Calculated properties

We ran r²SCAN on orthorhombic V4C2P [#63] and found that its absorptive part of the interband relative permittivity at 3 eV is 14 and its absorptive part of the interband relative permittivity at 5 eV is 11.

We ran r²SCAN on Y2MgIr5B2 [P4/mbm] and found that its absorptive part of the interband relative permittivity at 0.5 eV is 21, its absorptive part of the interband relative permittivity at 0.75 eV is 15, its absorptive part of the interband relative permittivity at 1 eV is 16, its absorptive part of the interband relative permittivity at 1.25 eV is 18, its absorptive part of the interband relative permittivity at 1.5 eV is 21 and its absorptive part of the interband relative permittivity at 2 eV is 22.

When orthorhombic Ta2ZnAl [#38] is calculated with r²SCAN, the absorptive part of the interband relative permittivity at 3 eV is 16 and the absorptive part of the interband relative permittivity at 5 eV is 12.

We ran r²SCAN on Sc6Ni2Cu [Immm] and found that its absorptive part of the interband relative permittivity at 0.5 eV is 67, its absorptive part of the interband relative permittivity at 0.75 eV is 47, its absorptive part of the interband relative permittivity at 1 eV is 40, its absorptive part of the interband relative permittivity at 1.25 eV is 33, its absorptive part of the interband relative permittivity at 1.5 eV is 25 and its absorptive part of the interband relative permittivity at 2 eV is 18.

We ran r²SCAN on tetragonal Ca2IrPdN [#123] and found that its absorptive part of the interband relative permittivity at 0.5 eV is 52, its absorptive part of the interband relative permittivity at 0.75 eV is 47, its absorptive part of the interband relative permittivity at 1 eV is 33, its absorptive part of the interband relative permittivity at 1.25 eV is 21, its absorptive part of the interband relative permittivity at 1.5 eV is 15 and its absorptive part of the interband relative permittivity at 2 eV is 12.

We ran r²SCAN on Pd6Zn2Bi [C2/m] and found that its absorptive part of the interband relative permittivity at 0.5 eV is 80, its absorptive part of the interband relative permittivity at 0.75 eV is 59, its absorptive part of the interband relative permittivity at 1 eV is 42, its absorptive part of the interband relative permittivity at 1.25 eV is 34, its absorptive part of the interband relative permittivity at 1.5 eV is 30 and its absorptive part of the interband relative permittivity at 2 eV is 19.

When tetragonal Sc2NiZnC [#123] is calculated with r²SCAN, the absorptive part of the interband relative permittivity at 0.5 eV is 59, the absorptive part of the interband relative permittivity at 0.75 eV is 26, the absorptive part of the interband relative permittivity at 1 eV is 14, the absorptive part of the interband relative permittivity at 1.25 eV is 11, the absorptive part of the interband relative permittivity at 1.5 eV is 11 and the absorptive part of the interband relative permittivity at 2 eV is 15.

We ran r²SCAN on orthorhombic Sc2NiAl [#25] and found that its absorptive part of the interband relative permittivity at 0.5 eV is 49, its absorptive part of the interband relative permittivity at 0.75 eV is 37, its absorptive part of the interband relative permittivity at 1 eV is 19, its absorptive part of the interband relative permittivity at 1.25 eV is 18, its absorptive part of the interband relative permittivity at 1.5 eV is 21 and its absorptive part of the interband relative permittivity at 2 eV is 15.